Crystal; Symmetry; Method; Theoretical band gap [eV]
BaCaSn; Pnma; hybrid DFT (HSE06); 0.60
AgGd2KS4; Cmcm; hybrid DFT (HSE06); 2.24